Calculations on monoclinic SbO5P [C2/c, monoclinic] with r2SCAN's bands and phonons, by Fröhlich's formula yield a dimensionless Fröhlich carrier–phonon coupling (greater of αe and αh, r²SCAN phonons) of 5.0. With r2SCAN's bands and phonons, by Fröhlich's formula, we obtain for defect chalcopyrite zinc selenogallate a dimensionless Fröhlich carrier–phonon coupling (greater of αe and αh, r²SCAN phonons) of 0.8. With r2SCAN's bands and phonons, by Fröhlich's formula, we obtain for zincblende boron monophosphide a dimensionless Fröhlich carrier–phonon coupling (greater of αe and αh, r²SCAN phonons) of 0.0.